[DFT-HSE06] ordered YSc0.5Al0.5N2 (I4/mmm, tetragonal) (remark: doubtful: it includes the strain energy of another functional's geometry): energy of mixing from YScN2 and YAlN2 in the P4/mmm structure = 4.466 meV/atom